First-principles data

crystal & symmetry & theory & result \\
\hline
Ge2TeSe3 & P-3m1 & LDA & formation energy -0.10 eV/atom \\
V4Mo & R-3m & r2SCAN & lowest optical phonon at the zone centre (negative if imaginary) 211.7 cm⁻¹ \\
LiSr2AuO4 & P4/mmm & HSE06 & calculated band gap 3.04 eV \\
SrMg$_{2}$Y & P4/mmm, No. 123 & PBEsol & volume 30.5 Å³/atom \\